Calculated properties

DFT-PBEsol gives the L11 NiCu (10-10) surface in No. 166 (3.6 Å film) a mean distance to the closest neighbouring atom of 2.379 Å, a slab thickness between the outermost nuclei of 2.452 Å and a minimum nearest-neighbour distance of 2.316 Å.

r2SCAN+D3(BJ) gives a two-dimensional crystal of BiSbI6 in No. 149 (1 layer) a mean distance to the closest neighbouring atom of 3.043 Å, a separation of the outermost nuclei along the surface normal of 3.592 Å and a cell length a of 7.538 Å.

DFT-PBEsol gives the (11-20) surface plane of KBrF6 (potassium hexafluorobromate) in No. 148 (7.6 Å film) a mean distance to the closest neighbouring atom of 1.985 Å, a slab thickness between the outermost nuclei of 6.927 Å and a minimum nearest-neighbour distance of 1.835 Å.

PBE+D3(BJ) predicts that a two-dimensional crystal of WReS4 in No. 8 (2 layers) has a mean distance to the closest neighbouring atom of 2.391 Å, a separation of the outermost nuclei along the surface normal of 9.349 Å and an average layer spacing d_avg of 6.058 Å.

DFT-PBE predicts that the W2Si3Ge (0 1 0) surface in No. 38 (9.2 Å film) has a mean distance to the closest neighbouring atom of 2.541 Å, a slab thickness between the outermost nuclei of 7.523 Å and a minimum nearest-neighbour distance of 2.493 Å.

DFT-r2SCAN predicts that the ScSn3 (0001) surface in No. 194 (8.4 Å film) has a mean distance to the closest neighbouring atom of 3.058 Å, a slab thickness between the outermost nuclei of 5.686 Å and a minimum nearest-neighbour distance of 2.966 Å.

DFT-PBEsol predicts that the (11-20) surface of InAlCTe in R3m (5.3 Å film) has a mean distance to the closest neighbouring atom of 2.222 Å, a slab thickness between the outermost nuclei of 4.782 Å and a minimum nearest-neighbour distance of 1.924 Å.

DFT-r2SCAN gives a two-dimensional crystal of ZrTiPt2Se4Te4 a mean distance to the closest neighbouring atom of 2.575 Å, a separation of the outermost nuclei along the surface normal of 3.393 Å, a cell length a of 7.632 Å, a unit-cell parameter b of 12.76 Å, an average distance between Ti and its 8 nearest neighbours of 2.817 Å and an average distance between Zr and its 8 nearest neighbours of 2.886 Å.

DFT-PBEsol gives the (100) surface of SrPtGe3 in I4mm (6.7 Å film) a mean distance to the closest neighbouring atom of 2.629 Å, a slab thickness between the outermost nuclei of 4.701 Å and a minimum nearest-neighbour distance of 2.429 Å.

PBE+D3(BJ) gives a two-dimensional crystal of MoSSe in No. 186 (5 layers) a mean distance to the closest neighbouring atom of 2.445 Å, a separation of the outermost nuclei along the surface normal of 28.10 Å and an average layer spacing d_avg of 6.214 Å.

DFT-PBE predicts that the (11-20) surface of CuPt-ordered InGaSb2 in R3m (6.8 Å film) has a mean distance to the closest neighbouring atom of 2.735 Å, a slab thickness between the outermost nuclei of 5.246 Å and a minimum nearest-neighbour distance of 2.674 Å.

DFT-PBEsol predicts that the Cu3Sn (0001) surface in No. 194 (4.3 Å film) has a mean distance to the closest neighbouring atom of 2.578 Å, a slab thickness between the outermost nuclei of 2.463 Å and a minimum nearest-neighbour distance of 2.518 Å.

DFT-PBE gives the CaGa2As2 (11-20) surface in No. 166 (4.0 Å film) a mean distance to the closest neighbouring atom of 2.536 Å, a slab thickness between the outermost nuclei of 2.247 Å and a minimum nearest-neighbour distance of 2.440 Å.

DFT-PBEsol gives the AuSn2Sb2 (1 0 0) surface in No. 41 (6.6 Å film) a mean distance to the closest neighbouring atom of 2.736 Å, a slab thickness between the outermost nuclei of 5.357 Å and a minimum nearest-neighbour distance of 2.702 Å.

DFT-PBE predicts that a two-dimensional crystal of HfPtSe2Te2 has a mean distance to the closest neighbouring atom of 2.616 Å and an average distance between Se and its 3 nearest neighbours of 2.645 Å.

DFT-r2SCAN gives a two-dimensional crystal of Bi2Sb4Te5Se4 a mean distance to the closest neighbouring atom of 2.895 Å, a separation of the outermost nuclei along the surface normal of 7.576 Å, a cell length a of 4.221 Å, a unit-cell parameter b of 21.96 Å, an average distance between Te and its 3 nearest neighbours of 3.052 Å and an average distance between Se and its 3 nearest neighbours of 2.898 Å.

DFT-PBEsol gives the TiTaCN (11-20) surface in No. 160 (9.2 Å film) a mean distance to the closest neighbouring atom of 2.085 Å, a slab thickness between the outermost nuclei of 7.744 Å and a minimum nearest-neighbour distance of 1.995 Å.

DFT-PBEsol predicts that the PtNi3Al4 (1 1 0) surface in No. 123 (6.1 Å film) has a mean distance to the closest neighbouring atom of 2.463 Å, a slab thickness between the outermost nuclei of 4.399 Å and a minimum nearest-neighbour distance of 2.385 Å.

DFT-r2SCAN predicts that the (110) surface of GeSiO4 in C2221 (5.0 Å film) has a mean distance to the closest neighbouring atom of 1.650 Å, a slab thickness between the outermost nuclei of 2.337 Å and a minimum nearest-neighbour distance of 1.615 Å.

DFT-PBEsol gives the VSiC2 (11-20) surface in No. 156 (4.7 Å film) a mean distance to the closest neighbouring atom of 1.843 Å, a slab thickness between the outermost nuclei of 3.321 Å and a minimum nearest-neighbour distance of 1.794 Å.

DFT-PBE gives the MgAl4 (10-11) surface in No. 166 (7.6 Å film) a mean distance to the closest neighbouring atom of 2.751 Å, a slab thickness between the outermost nuclei of 6.263 Å and a minimum nearest-neighbour distance of 2.697 Å.

DFT-PBEsol predicts that a (010) film of Ca2SnGe (about 9 Å thick (on the ordered crystal's own axes), with Sr for the outermost Ca) has a mean distance to the closest neighbouring atom of 2.885 Å, a separation of the outermost nuclei along the surface normal of 7.807 Å and a shortest interatomic distance between a substituted site and the remainder of the film of 3.046 Å.

DFT-PBEsol predicts that the TiNbGe2 (1 0 0) surface in No. 65 (7.2 Å film) has a mean distance to the closest neighbouring atom of 2.609 Å, a slab thickness between the outermost nuclei of 5.613 Å and a minimum nearest-neighbour distance of 2.546 Å.

DFT-PBE predicts that the beta-tin(IV) nitride (0001) surface in No. 176 (5.2 Å film) has a mean distance to the closest neighbouring atom of 2.029 Å, a slab thickness between the outermost nuclei of 4.710 Å and a minimum nearest-neighbour distance of 1.963 Å.

DFT-PBE predicts that the TiV4Si3 (1 0 1) surface in No. 140 (4.2 Å film) has a mean distance to the closest neighbouring atom of 2.428 Å, a slab thickness between the outermost nuclei of 2.639 Å and a minimum nearest-neighbour distance of 2.354 Å.

DFT-r2SCAN predicts that the MgZnO2 (11-20) surface in No. 156 (4.9 Å film) has a mean distance to the closest neighbouring atom of 1.903 Å, a slab thickness between the outermost nuclei of 3.263 Å and a minimum nearest-neighbour distance of 1.864 Å.

DFT-PBE gives the PdAu (11-20) surface in No. 166 (8.6 Å film) a mean distance to the closest neighbouring atom of 2.787 Å, a slab thickness between the outermost nuclei of 7.115 Å and a minimum nearest-neighbour distance of 2.747 Å.

DFT-PBEsol gives the TiTaC2 (11-20) surface in No. 166 (4.6 Å film) a mean distance to the closest neighbouring atom of 2.131 Å, a slab thickness between the outermost nuclei of 3.125 Å and a minimum nearest-neighbour distance of 2.078 Å.

DFT-PBEsol predicts that the ZrTiSi4 (0 1 0) surface in No. 38 (7.2 Å film) has a mean distance to the closest neighbouring atom of 2.490 Å, a slab thickness between the outermost nuclei of 5.934 Å and a minimum nearest-neighbour distance of 2.376 Å.

DFT-PBE gives the cubic indium(III) nitride (1 1 0) surface (3.6 Å film) a mean distance to the closest neighbouring atom of 2.066 Å, a slab thickness between the outermost nuclei of 1.819 Å and a minimum nearest-neighbour distance of 2.066 Å.

DFT-PBEsol gives a slab model of the (10-10) surface of PdCrSb2 (about 7 Å thick, with As for the outermost Sb) a mean distance to the closest neighbouring atom of 2.559 Å, a separation of the outermost nuclei along the surface normal of 4.960 Å and a shortest interatomic distance between a substituted site and the remainder of the film of 2.498 Å.

DFT-PBE gives a slab model of the (100) surface of VO2 (vanadium dioxide) (about 9 Å thick, with Se for the outermost O) a mean distance to the closest neighbouring atom of 1.948 Å, a separation of the outermost nuclei along the surface normal of 10.40 Å and a shortest interatomic distance between a substituted site and the remainder of the film of 2.442 Å.